Q: What does r2SCAN+U+rVV10 give for α-VTeO4 (P21/c)?
A: The vibrational free energy at 50 K is 72 meV/atom, the vibrational free energy at 100 K is 70 meV/atom, the vibrational free energy at 200 K is 61 meV/atom, the vibrational free energy at 298 K is 44 meV/atom, the vibrational free energy at 600 K is -42 meV/atom and the vibrational free energy at 1000 K is -210 meV/atom.

Q: What does r2SCAN give for Ge1 Pt1 S1 (Pca2_1)?
A: The vibrational free energy at 50 K is 41 meV/atom, the vibrational free energy at 100 K is 39 meV/atom, the vibrational free energy at 200 K is 25 meV/atom, the vibrational free energy at 298 K is 1 meV/atom, the vibrational free energy at 600 K is -112 meV/atom and the vibrational free energy at 1000 K is -321 meV/atom.

Q: What does r2SCAN+rVV10 give for MnZrSe3 (manganese zirconium selenide) (P2_1/m)?
A: The vibrational free energy at 50 K is 26 meV/atom, the vibrational free energy at 100 K is 21 meV/atom, the vibrational free energy at 200 K is -1 meV/atom, the vibrational free energy at 298 K is -34 meV/atom, the vibrational free energy at 600 K is -180 meV/atom and the vibrational free energy at 1000 K is -433 meV/atom.

Q: What does r2SCAN give for Fe7Pt (Im-3m)?
A: The vibrational free energy at 50 K is 39 meV/atom, the vibrational free energy at 100 K is 37 meV/atom, the vibrational free energy at 200 K is 23 meV/atom, the vibrational free energy at 298 K is 0.0 meV/atom, the vibrational free energy at 600 K is -114 meV/atom and the vibrational free energy at 1000 K is -325 meV/atom.

Task: estimate the r2SCAN result for Ba2ScIrO6 (barium scandium iridium oxide) (Fm-3m).
Answer: vibrational free energy at 50 K 55 meV/atom, vibrational free energy at 100 K 54 meV/atom, vibrational free energy at 200 K 42 meV/atom, vibrational free energy at 298 K 23 meV/atom, vibrational free energy at 600 K -75 meV/atom and vibrational free energy at 1000 K -261 meV/atom

Task: estimate the r2SCAN+rVV10 result for Cd3 Se1 Te2 (Cc).
Answer: vibrational free energy at 50 K 18 meV/atom, vibrational free energy at 100 K 10 meV/atom, vibrational free energy at 200 K -21 meV/atom, vibrational free energy at 298 K -63 meV/atom, vibrational free energy at 600 K -238 meV/atom and vibrational free energy at 1000 K -529 meV/atom

Q: What does r2SCAN give for CaPdIn2 (Cmcm)?
A: The vibrational free energy at 50 K is 21 meV/atom, the vibrational free energy at 100 K is 15 meV/atom, the vibrational free energy at 200 K is -10 meV/atom, the vibrational free energy at 298 K is -48 meV/atom, the vibrational free energy at 600 K is -206 meV/atom and the vibrational free energy at 1000 K is -476 meV/atom.

Task: estimate the r2SCAN+rVV10 result for Na6SnCl8 (sodium tin chloride) (Fm-3m).
Answer: vibrational free energy at 50 K 25 meV/atom, vibrational free energy at 100 K 21 meV/atom, vibrational free energy at 200 K -1 meV/atom, vibrational free energy at 298 K -35 meV/atom, vibrational free energy at 600 K -180 meV/atom and vibrational free energy at 1000 K -434 meV/atom

Task: estimate the r2SCAN result for Al2 B2 Ca1 O7 (R-3c).
Answer: vibrational free energy at 50 K 102 meV/atom, vibrational free energy at 100 K 101 meV/atom, vibrational free energy at 200 K 95 meV/atom, vibrational free energy at 298 K 82 meV/atom, vibrational free energy at 600 K 15 meV/atom and vibrational free energy at 1000 K -124 meV/atom

Task: estimate the r2SCAN result for π-Mg3FeAl9Si5.
Answer: vibrational free energy at 50 K 44 meV/atom, vibrational free energy at 100 K 42 meV/atom, vibrational free energy at 200 K 30 meV/atom, vibrational free energy at 298 K 9 meV/atom, vibrational free energy at 600 K -98 meV/atom and vibrational free energy at 1000 K -298 meV/atom

Q: What does r2SCAN give for As1 Mg1 O6 Pt1 (P-31c)?
A: The vibrational free energy at 50 K is 76 meV/atom, the vibrational free energy at 100 K is 75 meV/atom, the vibrational free energy at 200 K is 69 meV/atom, the vibrational free energy at 298 K is 56 meV/atom, the vibrational free energy at 600 K is -18 meV/atom and the vibrational free energy at 1000 K is -169 meV/atom.

Q: What does r2SCAN give for Li10B14O25Cl2 (F23)?
A: The vibrational free energy at 50 K is 113 meV/atom, the vibrational free energy at 100 K is 112 meV/atom, the vibrational free energy at 200 K is 108 meV/atom, the vibrational free energy at 298 K is 99 meV/atom, the vibrational free energy at 600 K is 45 meV/atom and the vibrational free energy at 1000 K is -76 meV/atom.

Task: estimate the r2SCAN result for gallium(III) phosphate (GaPO4) (C222_1).
Answer: vibrational free energy at 50 K 94 meV/atom, vibrational free energy at 100 K 92 meV/atom, vibrational free energy at 200 K 83 meV/atom, vibrational free energy at 298 K 68 meV/atom, vibrational free energy at 600 K -8 meV/atom and vibrational free energy at 1000 K -160 meV/atom

Q: What does r2SCAN give for anticotunnite dimagnesium silicide?
A: The vibrational free energy at 50 K is 39 meV/atom, the vibrational free energy at 100 K is 37 meV/atom, the vibrational free energy at 200 K is 23 meV/atom, the vibrational free energy at 298 K is -1 meV/atom, the vibrational free energy at 600 K is -116 meV/atom and the vibrational free energy at 1000 K is -327 meV/atom.

Task: estimate the r2SCAN result for calcium metaniobate (CaNb2O6) (C2/m).
Answer: vibrational free energy at 50 K 69 meV/atom, vibrational free energy at 100 K 67 meV/atom, vibrational free energy at 200 K 59 meV/atom, vibrational free energy at 298 K 42 meV/atom, vibrational free energy at 600 K -43 meV/atom and vibrational free energy at 1000 K -212 meV/atom

Q: What does r2SCAN give for Ba1 Cu2 Ge1 S4 (P3_121)?
A: The vibrational free energy at 50 K is 34 meV/atom, the vibrational free energy at 100 K is 30 meV/atom, the vibrational free energy at 200 K is 12 meV/atom, the vibrational free energy at 298 K is -17 meV/atom, the vibrational free energy at 600 K is -148 meV/atom and the vibrational free energy at 1000 K is -381 meV/atom.